Task: estimate the r2SCAN+D3(BJ) result for ordered CdSn$_{0.5}$Si$_{0.5}$As$_{2}$ (space group I$\bar{4}$) (remark: doubtful: it includes the strain energy of another functional's geometry).
Answer: E$_{mix}$ (ref. CdSiAs$_{2}$ and CdSnAs$_{2}$, both I$\bar{4}$2d) 2.858 meV atom⁻¹